| formula | symmetry | case | theory | remark | result |
|---|---|---|---|---|---|
| Sc4NiIr3 | I4/mmm | - | LDA | doubtful: it includes the strain energy of another functional's geometry | formation enthalpy -0.91 eV/atom |
| Mo2 S3 Se3 Ti1 | R3 | constrained to the Zr$_{2}$TiS$_{3}$Se$_{3}$ lattice | r2SCAN+rVV10 | - | net spin moment 0.44 μB per atom |